Q: What does harmonic transition-state theory on RPBE//rev-vdW-DF2 give for the reaction HCOOH* → HCO* + OH* on Rh(211) precovered with 1.7 (EtCp) per nm² (1.78 nm² cell)?
A: The log10(k_f/s⁻¹) at 200 °C is 4.3, the log10(k_f/s⁻¹) at 300 °C is 5.6, the log10(k_f/s⁻¹) at 400 °C is 6.6 and the log10 of the site-normalized backward rate constant in s⁻¹ at unit coverages, 300 °C is 0.6.